Calculated properties

* amorphous SiO2 with 4.1 OH per nm², band of the rock of CH3 bonded to C (mixed with the C-C stretch of CH2 bonded to C and Si; wag of CH2 bonded to C and Si; the higher in wavenumber of 2 such; one mode per cell) at the reacting site after the step O-H* + Si(nPr)Cl3 → O-Si(nPr)Cl2* + HCl, 1.5 nm² cell: r2SCAN+rVV10 (remark: not checked against measurements; one small patch, and a learned potential made the glass; the product may have lower forms) infrared intensity (per cell, field normal to the surface) 2.2 km/mol